Calculated properties

r²SCAN gives the (010) surface of MgYRh (Pnma, no. 62) (8.1 Å film) (remark: doubtful) an average DOS within approximately ±0.2 eV of the Fermi level of 0.502 states/eV per atom. LDA predicts that the (100) surface of SrCo$_2$Ga$_2$ (I4/mmm, no. 139) (8.3 Å film) has a theoretical bandgap of 0.00 eV. PBEsol predicts that the (110) surface of WGeAs (C2/m, no. 12) (12.1 Å film) has a surface formation energy of 1.68 J m⁻². PBEsol predicts that the (11$\bar{2}$0) surface of PtAuBi$_2$ (R$\bar{3}$m, no. 166) (6.0 Å film) has a theoretical bandgap of 0.00 eV. HSE06 predicts that Pb at the W position (PbW) in WB (C2/c, no. 15) (1 in 14) has a substitutional energy of 7.45 eV. HSE06 predicts that the (110) surface of AgCu$_9$ (Pmmm, no. 47) (6.3 Å film) (remark: doubtful: it includes the strain energy of another functional's geometry) has a surface formation energy of 1.18 J m⁻². HSE06 predicts that a neutral Al monovacancy (VAl) in InGa$_2$AlO$_6$ (R$\bar{3}$, no. 148) (40-atom cell) has a theoretical width of the largest electronic gap close to E$_F$ of 3.233 eV, a theoretical energy gap between occupied and unoccupied states of 0.342 eV, a net spin magnetization integrated over the cell of 3 μ_B and a largest single-site spin moment (m$_{max}$) of 0.359 μ_B. rVV10 gives PH$_4$I (P4/nmm, no. 129) a volume of 15.2 Å³/atom. HSE06 gives a neutral Y-on-Ga antisite (site 3 of 3) in Y4Ga3Al (Pmm2) (32-atom cell, from the pure elements) (remark: doubtful: it includes the strain energy of another functional's geometry) a formation energy of 3.06 eV. r²SCAN predicts that a (110) slab of MnFe$_3$PtPd (about 8 Å thick (on the ordered crystal's own axes), with Ti for the outermost Mn) (remark: doubtful) has a net magnetic moment μ of 1.77 Bohr magnetons per atom. PET-OMat-S (machine-learned potential) gives the (10-10) surface of LiTbSe2 (R-3m) (3.5 Å film) a surface formation energy of 0.63 J m⁻². PBEsol gives the (11$\bar{2}$0) surface of Ti$_4$InGeN$_2$ (P$\bar{6}$m2, no. 187) (6.0 Å film) an average DOS within approximately ±0.2 eV of the Fermi level of 0.598 states/eV per atom. HSE06 gives a neutral Se antisite on the W site (site 1 of 3) in W₃ReS₄Se₄ (Pmm2, No. 25) (24-atom cell) an average DOS within approximately ±0.4 eV of the Fermi level of 0.270 states/eV per atom, a spin polarisation of the electronic states near the Fermi level of 5.19 %, a net spin magnetization integrated over the cell of 0.719 μ_B and a largest single-site spin moment (m$_{max}$) of 0.372 μ_B. LDA gives Sb substituting for Se (site 2 of 7) in GeGa4Se7 (Pc) (1 in 28) (remark: doubtful: it includes the strain energy of another functional's geometry) a substitutional energy of 1.86 eV. r²SCAN predicts that Ta$_5$Al (P2/m, no. 10) has an average DOS within approximately ±0.4 eV of the Fermi level of 0.912 states/eV per atom. SevenNet-0 (machine-learned potential) predicts that Mg$_2$Zn$_2$SnSiO$_8$ (C2/m, no. 12) has an isotropic aggregate V$_S$ of 3.391 km/s and a Θ$_D$ (elastic) of 506.7 K. PBEsol gives the (010) surface of FeCo5 (Cmmm) (5.3 Å film) a net magnetic moment μ of 1.87 Bohr magnetons per atom. HISS gives Ni2Cu5 (Immm) a theoretical bandgap of 0.00 eV. PBEsol predicts that the (101) surface of Zr$_4$ZnSb (P4/mcc, no. 124) (8.6 Å film) has a WF of 3.68 eV. HSE06 gives the (100) surface of IrRh$_2$Co$_4$ (C2/m, no. 12) (12.7 Å film) (remark: doubtful: it includes the strain energy of another functional's geometry) a surface formation energy of 1.92 J m⁻². HSE06 gives the (100) surface of LaRu$_2$GeSi (I4mm, no. 107) (4.2 Å film) an average DOS within approximately ±0.2 eV of the Fermi level of 0.598 states/eV per atom. r²SCAN+rVV10 predicts that neutral Ge on the Ti site (GeTi) (15-fold site) in Ti$_3$GeN (Cmcm, no. 63) (30-atom cell) has an average DOS within approximately ±0.4 eV of the Fermi level of 0.535 states/eV per atom. HSE06+D3(BJ) gives Br at the I position (BrI) in PrOI (Cmme, no. 67) (1 in 8) a net spin magnetization integrated over the cell of 0.000 μ_B and a largest single-site spin moment (m$_{max}$) of 1.902 μ_B. r²SCAN gives the (001) surface of Mg$_2$GeSi$_2$O$_8$ (C2/m, no. 12) (15.2 Å film) an EA of 3.74 eV.